Computed values

r2SCAN run on MgCdZn2Te4 in Cm, -1.5% biaxial strain in the (001) plane finished: cell parameter a = 14.55 Å, cell parameter along the b axis = 4.377 Å, cell parameter along the c axis = 7.866 Å, volumetric mass density = 5.221 g/cc, average nearest-neighbour interatomic distance = 2.678 Å, distance from zinc to the closest atom in its first coordination shell = 2.636 Å
PET-OMat-S (machine-learned potential) run on IrPdSi in Amm2, orthorhombic finished: min. optical phonon freq. at Γ (imag. as negative) = 55.65 1/cm